First-principles data

r²SCAN gives the (100) face of lanthanum zinc oxide La₄Zn₂O (Fd3̄m) (remark: on the La side of (100), next to La) an E_a(H₂* dissociation, r2SCAN) of 0.03 eV, an energy of the H₂ dissociation transition state with the r2SCAN functional of -0.20 eV and a dissociative chemisorption energy of H₂ with fragments on neighbouring sites at the r²SCAN level of -2.04 eV.